{"formula": "BaAgPuO₅", "sg": "No. 15", "xc": "r2SCAN+U", "number of electrons in occupied 5f states per Pu atom": 4.8, "Pu 5f-band center vs. VBM (occupied states) [eV]": -2.34, "number of electrons in occupied 2p states per O atom": 4.6, "O 2p-band center vs. VBM (occupied states) [eV]": -2.77}